- La2IrIn8 (P4/mmm, #123), In_La (q = 0), 33-atom cell: r²SCAN density of states within about 0.4 eV of the Fermi level 0.408 states/eV per atom
- Ge6Si5C (Pm), As substituting for Si (site 2 of 5), 1 in 10: HSE06 density of states within about 0.4 eV of the Fermi level 0.117 states/eV per atom
- Ca4Cu (Pm-3m, #221), Pd_Cu, 1 in 8: PBEsol density of states within about 0.4 eV of the Fermi level 0.986 states/eV per atom
- HfPd9Sn2 (P4/mmm, #123), Bi_Sn, 1 in 4: PBEsol density of states within about 0.4 eV of the Fermi level 0.256 states/eV per atom
- Sr2Au7Zn (P-4m2, #115), Vac_Au (q = 0) (site 4 of 5), 30-atom cell: PBEsol density of states within about 0.4 eV of the Fermi level 0.380 states/eV per atom
- TaMo10 (C2/m, #12): HSE06 density of states within about 0.4 eV of the Fermi level 0.413 states/eV per atom
- Gd4RhIn (F-43m, #216), Ga_In, 1 in 4: PBEsol density of states within about 0.4 eV of the Fermi level 1.522 states/eV per atom, spin polarisation near the Fermi level -38.86 %, net spin moment of the cell 115.4 μB, largest spin moment on one atom 7.158 μB
- Mg3Cu2Zn2P4 (P-3m1): r2SCAN+D3(BJ)-ATM density of states within about 0.4 eV of the Fermi level 0.048 states/eV per atom
- Y2Ni4AlSi3 (P-4m2, #115): r²SCAN density of states within about 0.4 eV of the Fermi level 0.563 states/eV per atom
- Ta2VN3 (P-6m2, #187): mBEEF density of states within about 0.4 eV of the Fermi level 0.107 states/eV per atom
- InAl2N2As (Cm, #8), Vac_Al (q = 0) (site 1 of 4), 36-atom cell: r2SCAN+SOC (remark: doubtful: a label or description may not fit the structure that was computed) density of states within about 0.4 eV of the Fermi level 0.118 states/eV per atom
- Ta2Nb4CN5 (P-6m2, #187), Sb_N (site 1 of 3), 1 in 20: HSEsol density of states within about 0.4 eV of the Fermi level 0.215 states/eV per atom